| formula | symmetry | system | method | remark | substitutional energy [eV] |
|---|---|---|---|---|---|
| UOs2Si2 | Fmmm | Sb_Si defect, substituted fraction x = 1/16 | rVV10 | doubtful: it includes the strain energy of another functional's geometry | 2.25 |
| V6IrNi | Pm-3 | Co substituting for Ni, 1 in 4 | HSE06 | - | 0.26 |
| ZrNiB4 | Cmmm | Pt_Ni defect, substituted fraction x = 1/4 | r2SCAN | - | 1.03 |
| SnGe11 | P1 | Al substituting for Ge (site 9 of 11), 1 in 33 | HSE06 | - | 0.27 |
| W3Si5C8 | Pm | P_C defect (site 7 of 8), substituted fraction x = 1/16 | HSE06 | doubtful: the cell isn't fully relaxed | -0.34 |
| NbPd9Al2 | P4/mmm | In substituting for Pd (site 2 of 4), 1 in 36 | PBEsol | - | -0.50 |
| HfSn3S7Se | Cm | As_S defect (site 5 of 7), substituted fraction x = 1/14 | BEEF-vdW | doubtful: it includes the strain energy of another functional's geometry | 1.94 |
| Cs2RbAlCl6 | Fm-3m | Ba_Rb defect, substituted fraction x = 1/4 | SevenNet-0 (machine-learned potential) | - | -2.28 |
| BaAl4O7 | C2/c | Zn substituting for Al (site 2 of 2), 1 in 8 | r2SCAN | - | 6.62 |
| 1T-titanium disulphide | - | Cd_Ti defect, substituted fraction x = 1/9 | r2SCAN+SOC | doubtful: it includes the strain energy of another functional's geometry | 5.33 |
| L12 TiPt3 | Pm-3m | Mg_Ti defect, substituted fraction x = 1/8 | PBEsol | doubtful | 0.12 |
| TiW7 | P-4m2 | Ag substituting for Ti, 1 in 4 | PBEsol | - | 2.75 |
| ThTa2O7 | C2/m | N_O defect (site 1 of 7), substituted fraction x = 1/28 | HSE06 | doubtful: it includes the strain energy of another functional's geometry | 5.23 |
| Zr2FePt9 | P4/mmm | W_Zr defect, substituted fraction x = 1/4 | PBEsol | not the ground state | 3.52 |
| ε-iron monosilicide | P213 | Ru_Si defect, substituted fraction x = 1/16 | SOGGA | doubtful: it includes the strain energy of another functional's geometry | 3.83 |
| MgCo3O6 | C2/m | Rh_Co defect (site 1 of 2), substituted fraction x = 1/9 | r2SCAN+rVV10 | - | 1.49 |
| Sc4ZrN4 | I4/m | Bi_Sc defect, substituted fraction x = 1/16 | OFR2 | doubtful: it includes the strain energy of another functional's geometry | 6.36 |
| cuprite red copper oxide | - | Sn_Cu defect, substituted fraction x = 1/16 | vdW-DF-cx | doubtful: it includes the strain energy of another functional's geometry | 0.41 |
| VSn3S4Te4 | P3m1 | P_S defect (site 4 of 4), substituted fraction x = 1/12 | BEEF-vdW | doubtful: it includes the strain energy of another functional's geometry | 1.64 |
| MnCuGa | P63/mmc | Ag_Cu defect, substituted fraction x = 1/12 | PET-OMat-S (machine-learned potential) | - | 0.67 |
| ordered Mg0.25Hg0.75Se | I-42m | Ga_Hg defect (site 1 of 2), substituted fraction x = 1/12 | HSE06 | doubtful: it includes the strain energy of another functional's geometry | -0.09 |
| FeSi-type PdAl | - | As_Al defect, substituted fraction x = 1/16 | r2SCAN-L | doubtful: it includes the strain energy of another functional's geometry | 1.28 |
| Zr6RhBi2 | P-62m | Pb substituting for Bi, 1 in 6 | r2SCAN+rVV10 | - | 0.43 |
| Ti3VC2N2 | P4/mmm | Sn_V defect, substituted fraction x = 1/4 | r2SCAN+SOC | - | 5.49 |
| niobium(II) sulfide | P3m1 | Mn_Nb defect, substituted fraction x = 1/18 | HSE06 | doubtful: the cell isn't fully relaxed | 0.35 |
| SrCaNb2O6 | I-42m | Bi substituting for Ca, 1 in 4 | SG4 | doubtful: it includes the strain energy of another functional's geometry | 5.38 |
| MnAu3Cu4 | Pmma | Zn_Mn defect, substituted fraction x = 1/4 | BEEF-vdW | doubtful: it includes the strain energy of another functional's geometry | -0.33 |
| TiMn2Al | Fm-3m | Sn substituting for Al, 1 in 8 | PBEsol | - | 0.55 |
| Pd2Sn | Pnma | In_Sn defect, substituted fraction x = 1/8 | LDA | doubtful: it includes the strain energy of another functional's geometry | 0.03 |
| Mg3Au | P31m | Ni substituting for Au, 1 in 18 | HSE06 | - | 1.31 |
| β-Ti3Au | - | Nb_Au defect, substituted fraction x = 1/8 | PBEsol | - | 2.20 |
| stannite Cu2CdSnS4 | I-42m | Nb substituting for Cd, 1 in 4 | PET-OMat-S (machine-learned potential) | - | 0.35 |